Calculated properties

Formula  Symmetry  System  Theory  Remark  Result
CdInPSe(112̄0) surface  R3m, no. 160  10.5 Å film  vdW-DF  -  electron affinity 4.2 eV
MoIr₃  P6₃/mmc, no. 194  In on the Mo site (InMo), 25% In  r²SCAN+rVV10  -  density of states within about 0.4 eV of the Fermi level 0.513 states/eV per atom
Ru₂Rh₉Pt  P4/mmm, no. 123  neutral vacant Rh site (VRh) (site 4 of 4), 48-atom cell  PBEsol  -  density of states within about 0.4 eV of the Fermi level 1.227 states/eV per atom
Ba₂Y₂Ge₂O(100) surface  I4/mmm, no. 139  4.6 Å film  r2SCAN  -  mean distance to the nearest neighbour 2.694 Å; distance between the film's outermost nuclei 3.962 Å; shortest distance between two atoms 2.169 Å
Hf₆Zn₅CoN₂  Cm, no. 8  close pair  HSE06  doubtful: it includes the strain energy of another functional's geometry  interaction energy of the pair (negative for attraction) 0.412 eV
FeSb₄  C2, no. 5  Pt on the Fe site (PtFe), 1 in 6  r2SCAN  -  lattice constant a 6.074 Å; lattice constant b 12.33 Å; lattice constant c 6.603 Å; mean distance from the doped site to its 6 nearest neighbours 2.706 Å; change in volume per atom 2.329 %
Zr₂N₂Te  P6₃/mmc, no. 194  -  r²SCAN+rVV10  -  density of states within about 0.4 eV of the Fermi level 0.090 states/eV per atom
NbWS₂Se₂  P3m1, no. 156  neutral vacant Se site (VSe) (site 4 of 4), 48-atom cell  r²SCAN+rVV10  -  density of states within about 0.4 eV of the Fermi level 0.293 states/eV per atom
CoMnO₃  R3̄, no. 148  neutral vacant Mn site (VMn), 40-atom cell  Hartree-Fock  -  net spin moment of the cell 7 μB; largest spin moment on one atom 3.924 μB
PdSnSe₃  -  Bi on the Se site (BiSe) (next to 3 Pd) in a sheet, 1 in 12  PBEsol  doubtful  work function 5.3 eV
Ca₃MgO₄  P4/mmm, no. 123  -  HSE06  -  calculated widest gap near the Fermi level 5.482 eV; calculated gap between filled and empty levels 5.482 eV
ScSnTe(101) surface  P4/nmm, no. 129  11.1 Å film  PBEsol  -  work function 4.7 eV
Rb₂TaF₂Br₄  C2/m, no. 12  Te on the Br site (TeBr) (site 2 of 2), 1 in 16  HSE06  -  density of states within about 0.4 eV of the Fermi level 0.235 states/eV per atom
K2LiSb  Cmcm  neutral Li interstitial, 32-atom cell  PBEsol  doubtful  net spin moment of the cell 0.500 μB; largest spin moment on one atom 0.031 μB
HfMn₄As₂  P4₂/mnm, no. 136  -  MACE-MPA-0 (machine-learned potential)  -  elastic constant C44 85.01 GPa; Poisson's ratio (Hill average) 0.293; longitudinal speed of sound in a polycrystal 4.690 km/s; transverse speed of sound in a polycrystal 2.539 km/s; elastic Debye temperature 353.8 K
Ta₂Ti₅WMo₄  I4/mmm, no. 139  -  EAM (force field)  -  elastic Debye temperature 368.4 K
SnGe₃O₈  C2/m, no. 12  vanadium on the Ge site (site 2 of 2), 1 in 9  r2SCAN  -  net spin moment of the cell 1 μB; largest spin moment on one atom 0.868 μB
TmBi2O4Cl  P4/mmm  -  r2SCAN  -  density of states within about 0.4 eV of the Fermi level 0.347 states/eV per atom; spin polarisation near the Fermi level -99.97 %; largest spin moment on one atom 1.864 μB
TiNb2As  P1  neutral Nb-on-As antisite, 32-atom cell  r2SCAN  -  density of states within about 0.4 eV of the Fermi level 0.793 states/eV per atom
Mo5Pt4  I4/mmm  -  r2SCAN  -  lattice constant a 8.418 Å; lattice constant c 3.889 Å
SrAuP  P63/mmc  (11-20) surface, 4.3 Å film  sX-LDA  -  ionization energy 3.9 eV
Pt₄Pd₅Zn₄  -  (110) thin film, about 14 Å thick (on the ordered crystal's own axes), with Au for the outermost Pt  r2SCAN  -  work function 4.8 eV
Ti₂Pt₂InBi  I4̄2d, no. 122  -  r²SCAN+SOC  doubtful: it includes the strain energy of another functional's geometry  energy of formation -0.7 eV/atom
YRh₂Zn₂(100) surface  P4/mbm, no. 127  18.0 Å film  r²SCAN-L  -  density of states within about 0.2 eV of the Fermi level 0.391 states/eV per atom
InSiTe₃  P3̄1m, no. 162  S on the Te site (STe), 1 in 18  DD-r²SCANH  -  calculated widest gap near the Fermi level 1.089 eV; calculated gap between filled and empty levels 1.089 eV
Mg₂IrCu₃  R3̄m, no. 166  -  r2SCAN  -  lattice constant a 4.820 Å; lattice constant c 12.94 Å
RbMgSb(100) surface  P4/nmm, no. 129  21.8 Å film  r²SCAN+D3(BJ)  -  ionization energy 3.5 eV
V₆MnIn  Pm3̄, no. 200  neutral vanadium-on-Mn antisite defect, 32-atom cell, from the pure elements  HSE06  doubtful: it includes the strain energy of another functional's geometry  defect formation energy -1.8 eV
Li₂PtH₆(111) surface  Fm3̄m, no. 225  7.6 Å film  optB88-vdW  -  ionization energy 6.5 eV
Cd₃Se₂Te(010) surface  Imm2, no. 44  19.8 Å film  HSE06  -  calculated smallest direct gap 1.603 eV
Cu₃SbSe₄  Pmn2₁, no. 31  P on the Se site (PSe) (site 1 of 3), 1 in 16  PBEsol  -  substitution energy 0.5 eV
BaCaRu₂O₈  R3̄, no. 148  neutral vacant O site (VO) (3-fold site), 36-atom cell, from the pure elements  r²SCAN+D3(BJ)-ATM  doubtful: it includes the strain energy of another functional's geometry  defect formation energy 2.3 eV